Calculations on the Zn–vacancy complex (Zn$_{\mathrm{Al}}$–V$_{\mathrm{O}}$) in corundum (aluminum(III) oxide) (charge +2, spin 1/2, about C1 symmetry, nucleus: O with 4 Al at 1.87 to 1.96 Å, 3.77 Å from the atom with the most spin) with r2SCAN on HSE06 geometries (remark: in a test radical the isotropic part was over 25% off the all-electron value) yield an isotropic ¹⁷O hyperfine coupling a of -5.10 MHz and an axial ¹⁷O hyperfine coupling b (A∥ = a + 2b) of -4.75 MHz. With DFT-r2SCAN, we obtain for Nb at the coincidence boundary between Ru (0001) and WC-prototype TaN (0001) terminated by Ta (substituting on the most compressed Ru site, one solute atom per 1.01 nm², matched at 16:13 surface cells, rotated by 13.9°, TaN strained by 2.2% and 2.2%) (remark: not checked against measurements; an idealized interface, with no sites tried inside the TaN) a segregation energy from a substitutional site in bulk Ru (negative if bound) of 0.16 eV. Calculations on the half-reaction [WO$_2$F$_3$(H$_2$O)]⁻(aq) + e⁻ ⇌ [WOF$_3$(OH)$_2$]²⁻(aq) with ωB97M-V/SMD//B3LYP-D4 with 12 explicit outer waters (remark: the method's mean absolute error on like measurements is 0.19 V) yield a standard reduction potential vs SHE of -0.93 V. With transition-state theory on HSE06-D3(BJ)//r2SCAN+rVV10, we obtain for the etch step CH3F(g) → CH3 (on 1 As) + F (on 1 In) (CH3F breaking its C-F bond) on clean InAs(110) surface (1.57 nm² cell) (remark: not checked against measurements) a log10 of the rate of crossing the barrier in s⁻¹ (from the gas at 1 Torr, per free site, 25 °C) of -6.2, a log10 of the rate of crossing the barrier in s⁻¹ (from the gas at 1 Torr, per free site, 250 °C) of -2.7, a log10 of the rate of crossing the barrier in s⁻¹ (from the gas at 1 Torr, per free site, 600 °C) of -0.7, a log10 of the rate constant of crossing the barrier in s⁻¹ (from the adsorbed state, 25 °C) of -2.8, a log10 of the rate constant of crossing the barrier in s⁻¹ (from the adsorbed state, 250 °C) of 3.0 and a log10 of the rate constant of crossing the barrier in s⁻¹ (from the adsorbed state, 600 °C) of 6.2. Calculations on the Sr–Cu complex (Sr$_{\mathrm{Hf}}$–Cu$_{\mathrm{i}}$) in monoclinic hafnium(IV) oxide (charge +2, spin 1/2, about C1 symmetry, nucleus: O with 1 O at 2.09 Å and 4 Hf at 2.15 to 2.45 Å, 2.09 Å from the atom with the most spin) with r2SCAN on HSE06 geometries yield a quadrupole coupling eQVzz/h of ¹⁷O of -5.67 MHz and a net spin on the atom (in its Voronoi cell) of 0.389 electrons. Calculations on Re on the Zn site in wurtzite zinc monoxide (charge +3, spin 1, about C3v symmetry) with PBEsol on HSE06 geometries yield a net spin on all the O atoms of 0.55 electrons, a net spin on all the Re atoms of 1.33 electrons and a net spin on all the Zn atoms of 0.12 electrons. With DFT-PBEsol, we obtain for B diffusion along the coincidence interface of Ru(0001) with β-Si3N4(0001) (matched at 25:3 surface cells, rotated by 30°, Si3N4 strained by 2.6% and 2.6%) (remark: the same calculation in r2SCAN missed its lab check; an idealized interface) an activation energy including any defect formation (along [2-1-10]) of 1.95 eV, an activation energy including any defect formation (along [01-10]) of 1.95 eV, an activation energy in the easiest direction minus the bulk's of 0.14 eV and an activation energy in the easiest direction minus the bulk's, plus the segregation energy of -1.64 eV. With PBEsol on rescaled r2SCAN geometries, we obtain for a substrate-free layer, 0.72 nm thick, parallel to the (110) plane of AlSc (space group Pm$\bar{3}$m, No. 221) (3 atomic layers, 300 K, current along [1-10]) (remark: not checked against measurements) a ballistic conductance per width (Fermi level shifted by -0.2 eV) of 5.72 G₀/nm, a ballistic conductance per width (Fermi level shifted by -0.1 eV) of 5.87 G₀/nm, a ballistic conductance per width (Fermi level shifted by +0.1 eV) of 5.11 G₀/nm and a ballistic conductance per width (Fermi level shifted by +0.2 eV) of 5.51 G₀/nm.